Calculated properties

Compound	Symmetry	Functional	Volume [Å3/atom]
Ag2PdPbO4	I-4m2	GGA-PBE	14.3